First-principles data

periodic stack of TiO2 and GeO2 (100) layers sharing one rutile lattice, 3 and 1 cation planes in turn, stress-free, space group P2/m, the ideal rutile cell's axes, single domain at 0 K and fixed strain by DFT (PBEsol) (remark: the same calculation in r2SCAN+rVV10 missed its lab check; undoped rutile TiO2 comes out much too soft) => mean static permittivity 178, static permittivity normal to the layers 56.3, static permittivity along a 56.4, static permittivity along b 71.9, static permittivity along c 407
charge-compensated La/Ti co-doped polar orthorhombic ZrO2 (Pca2_1) with La on 12.5% and Ti on 6.25% of cation sites and vacancies on 3.12% of O sites, stress-free, one quasi-random Zr26La4Ti2O62 cell by r2SCAN meta-GGA (remark: the polar phase is strongly distorted; linear only in small fields) => mean static permittivity (at fixed strain) 38.7, static permittivity along the long axis a (at fixed strain) 25.8, static permittivity along b (at fixed strain) 37.9, static permittivity along the polar axis c (at fixed strain) 52.2
polar orthorhombic (Pca21) HfO2 with Si on 6.25% of the cation sites, (001) film at -2% biaxial strain, one quasi-random Hf30Si2O64 cell by DFT-LDA (remark: not checked against measurements) => mean static permittivity (at fixed strain) 21.5, static permittivity normal to the film (at fixed strain) 23.9, mean optical permittivity 5.10, static permittivity along the long axis a (at fixed strain) 18.1, static permittivity along b (at fixed strain) 22.4, static permittivity along the polar axis c (at fixed strain) 23.9
monoclinic HfO2 (P21/c) alloyed with Y and Ta at 6.25% and 6.25% of the metal sites, respectively, clamped to the polar phase's (001) plane at 0% biaxial strain, in its own lowest orientation, one quasi-random Hf28Y2Ta2O64 cell by DFT-LDA (remark: not checked against measurements) => mean static permittivity (at fixed strain) 17.9, static permittivity normal to the film (at fixed strain, with its long axis along the film's normal and its twofold axis in the film's plane) 14.8, mean optical permittivity 5.04, lowest principal static permittivity (at fixed strain) 14.5, middle principal static permittivity (at fixed strain) 19.1, highest principal static permittivity (at fixed strain) 20.1
O-deficient t-Hf0.5Zr0.5O2 (P42/nmc) with 1.56% of O sites vacant and uncompensated, clamped to the polar phase's (001) plane at -2% biaxial strain, in its own lowest orientation, one quasi-random Hf16Zr16O63 cell by r2SCAN meta-GGA (remark: the same calculation in r2SCAN+rVV10 missed its lab check; functionals disagree widely) => mean static permittivity (at fixed strain) 74.6, static permittivity normal to the film (at fixed strain, with its fourfold axis along the film's normal) 17.5, lowest principal static permittivity (at fixed strain) 17.5, middle principal static permittivity (at fixed strain) 85.1, highest principal static permittivity (at fixed strain) 121.3
Dy-doped monoclinic HfO2 (P21/c) with Dy on 12.5% of cation sites and charge-compensating vacancies on 3.12% of O sites, stress-free, one quasi-random Hf28Dy4O62 cell by HSE06 hybrid DFT => mean static permittivity (at fixed strain) 16.9, lowest principal static permittivity (at fixed strain) 14.8, middle principal static permittivity (at fixed strain) 17.2, highest principal static permittivity (at fixed strain) 18.7
Hf0.5Zr0.5O2:(Al,Nb) in the polar Pca2₁ phase, on 12.5% and 12.5% of cation sites respectively, stress-free, one quasi-random Hf12Zr12Al4Nb4O64 cell by DFT (PBEsol) => mean static permittivity (at fixed strain) 26.7, static permittivity along the long axis a (at fixed strain) 20.8, static permittivity along b (at fixed strain) 29.3, static permittivity along the polar axis c (at fixed strain) 30.1
RP-type layered perovskite Sr2TiO4, (001) film clamped to the lattice of SrMoO3, space group Fmm2, the ideal Ruddlesden-Popper cell's axes a ≤ b, single domain at 0 K and fixed strain by DFT (PBEsol) (remark: the same calculation in r2SCAN+rVV10 missed its lab check; functionals disagree on how polar it is; the cell is polar, so this may be a frozen ferroelectric's response; its symmetry isn't settled) => mean static permittivity 246, static permittivity normal to the film 17.8, static permittivity along a 361, static permittivity along b 361, static permittivity along c 17.8